{"formula": "monoclinic intermetallic NiCuAl2(010) surface", "sg": "Cm, #8", "case": "film thickness 7.3 Å", "xc": "r²SCAN", "work function [eV]": 4.25}
{"formula": "corundum V2O3(0001) surface", "sg": "R-3c, #167", "case": "film thickness 9.5 Å", "xc": "RPBE", "near-Fermi-level density of states (DOS, window half-width ≈ 0.2 eV) [states/eV per atom]": 0.488, "spin polarization near E_F [%]": 73.32, "largest local magnetic moment (spin contribution) [Bohr magnetons]": 1.799}
{"formula": "orthorhombic ordered Ge0.75Si0.25O2", "sg": "Immm, #71", "case": "neutral oxygen vacancy (site 1 of 3), 36-site supercell, all Δμ = 0 relative to the elemental phases", "xc": "WC", "remark": "doubtful: it includes the strain energy of another functional's geometry", "formation energy E_f [eV]": 4.31}
{"formula": "rhombohedral GeSb2Se4", "sg": "R3m, #160", "xc": "revTPSS", "remark": "doubtful: it includes the strain energy of another functional's geometry", "formation energy [eV/atom]": -0.25}
{"formula": "rhombohedral BiFeO3", "sg": "R3c", "observed": "density 8.33 g/cm³ (rhombohedral R3c, powder, X-ray density, XRD Rietveld), a = 5.58, c = 13.9 Å (rhombohedrally distorted perovskite R3c)", "xc": "PBE", "remark": "not the ground state; doubtful", "crystal density [g/cm3]": 8.096, "length of lattice vector a [Å]": 5.619, "c lattice constant [Å]": 14.08, "average bond length from Fe to its 6 closest atoms [Å]": 2.058}
{"formula": "orthorhombic zirconium phosphide ZrP2(010) surface", "sg": "Pnma, #62", "case": "film thickness 7.0 Å", "xc": "optB88-vdW", "work function [eV]": 4.45}
{"formula": "WSSe", "sg": "P-3m1", "case": "sheet, 2 layers", "xc": "HSE06@PBE", "CBM depth below vacuum [eV]": 3.11}
{"formula": "dhcp Al", "case": "neutral vacancy (site 1 of 2), 48-site supercell, all Δμ = 0 relative to the elemental phases", "xc": "PBEsol", "formation energy E_f [eV]": 0.63}
{"formula": "GaAlN2", "sg": "P3m1", "case": "(11-20) surface, 9.5 Å film", "xc": "PBE", "valence band maximum below the vacuum level [eV]": 5.80}
{"formula": "InGa2N3", "sg": "Cm", "case": "(010) surface, 15.0 Å film", "xc": "PBE+D3(BJ)", "valence band maximum below the vacuum level [eV]": 5.12}
{"formula": "trigonal ordered W0.5Mo0.5SSe", "sg": "P3m1, #156", "case": "neutral sulfur vacancy (site 2 of 4), periodic cell with 36 atoms", "xc": "PBE+D3(BJ)", "average outward movement of the atoms coordinating the defect site [Å]": 0.007, "maximum host-atom displacement [Å]": 0.095}
{"formula": "trigonal Al2GaB3N3P3(10-10) surface", "sg": "P31m, #157", "case": "film thickness 14.3 Å", "xc": "PW91", "valence band maximum below the vacuum level [eV]": 4.95}
{"formula": "cubic InB3N4", "sg": "P-43m, #215", "xc": "PET-MAD-S 1.6 (machine-learned potential)", "G_VRH [GPa]": 131.5, "Young's modulus (Voigt–Reuss–Hill average) [GPa]": 342.3, "highest zone-center phonon frequency of the computed cell [1/cm]": 1035, "formation energy referenced to the F-43m phases of BN and InN [meV per atom]": 754.4}
{"formula": "Bi3SbSeTe5", "case": "2D sheet", "xc": "r²SCAN", "remark": "doubtful", "valence band maximum below the vacuum level [eV]": 5.63}
{"formula": "trigonal In2NAs(11-20) surface", "sg": "P3m1, #156", "case": "film thickness 5.8 Å", "xc": "PBEsol", "surface formation energy [J/m2]": 0.47}
{"formula": "trigonal ordered Mg0.5Zn0.5O(11-20) surface", "sg": "P3m1, #156", "case": "film thickness 4.9 Å", "xc": "PBEsol", "valence band maximum below the vacuum level [eV]": 5.29}
{"formula": "trigonal SnGe4C", "sg": "P3m1, #156", "case": "gallium substituting for tin, 1/4 substitution", "xc": "r²SCAN", "substitution energy E_sub [eV]": -0.83}
{"formula": "orthorhombic Hf3ZrCN3", "sg": "Pmm2, #25", "xc": "PBE", "near-Fermi-level density of states (DOS, window half-width ≈ 0.4 eV) [states/eV per atom]": 0.279}
{"formula": "4H-SnS2", "sg": "P6_3mc, #186", "case": "2D sheet, 2-layer slab", "observed": "SnS2 (P-3m1): ionisation energy 6.44 eV (single crystal, 300 K, slight surface contamination, possible band bending, XPS)", "xc": "PBE0@PBE", "valence band maximum below the vacuum level [eV]": 7.63}
{"formula": "monoclinic ordered Cs0.5Rb0.5Cd4As3", "sg": "P2/m, #10", "xc": "PET-OMAD-S (machine-learned potential)", "mean atomic volume [Å3/atom]": 27.0}
{"formula": "NbTaC2", "sg": "P4/mmm", "case": "(110) surface, 11.2 Å film", "xc": "PBEsol", "remark": "doubtful: it includes the strain energy of another functional's geometry", "surface formation energy [J/m2]": 1.89}
{"formula": "rhombohedral KYF2I2", "sg": "R3m, #160", "case": "2D sheet, 3-layer slab", "xc": "HSE06", "remark": "doubtful", "work function [eV]": 7.15}
{"formula": "MoC", "sg": "P63/mmc", "case": "Sb substituting for Mo, 1 in 18", "xc": "PET-OMAD-S (machine-learned potential)", "substitution energy E_sub [eV]": 5.09}
{"formula": "rhombohedral BiSbTe3", "sg": "R-3m, #166", "xc": "PBE+D3(BJ)", "formation energy [eV/atom]": -0.18}
{"formula": "monoclinic IrCoGeSi", "sg": "P2_1, #4", "xc": "r²SCAN", "remark": "doubtful", "near-Fermi-level density of states (DOS, window half-width ≈ 0.2 eV) [states/eV per atom]": 0.224}
{"formula": "MgCdZn4O6", "sg": "P2/m", "case": "neutral Mg-on-Zn antisite (site 2 of 2), 24-atom cell, from the pure elements", "xc": "PBEsol", "formation energy E_f [eV]": -2.92}
{"formula": "Na2BiSbO4", "sg": "C2", "case": "(100) surface, 5.9 Å film", "xc": "PBE+D3", "CBM depth below vacuum [eV]": 3.25}
{"formula": "rhombohedral intermetallic CoFe(10-10) surface", "sg": "R-3m, #166", "case": "film thickness 5.7 Å", "xc": "PBE", "work function [eV]": 4.52}
{"formula": "rhombohedral magnesium zinc oxide MgZn2O3", "sg": "R3, #146", "case": "copper substituting for zinc (site 2 of 2), 1/8 substitution", "xc": "r²SCAN", "substitution energy E_sub [eV]": 2.60}
{"formula": "monoclinic ordered Si0.5Sn0.5(010) surface", "sg": "Cm, #8", "case": "8.4 Å thick hydrogen-passivated film", "xc": "PBEsol", "distance between the slab's top and bottom atomic planes, not counting H [Å]": 6.521, "minimum interatomic distance excluding H atoms [Å]": 2.337}
{"formula": "tetragonal In3P2Sb(100) surface", "sg": "I-4m2, #119", "case": "film thickness 8.8 Å", "xc": "PBE", "valence band maximum below the vacuum level [eV]": 4.70}
{"formula": "ScHO2", "sg": "Cmc21", "xc": "r2SCAN+D3(BJ)", "remark": "doubtful", "hole effective mass (harmonic mean over directions) [m_0]": 1.089}